First-principles data

Q: What does EAM (force field) give for TaW in Pm-3m, cubic?
A: The ΔH_mix from the Im-3m end members W and Ta is 8.893 meV atom⁻¹.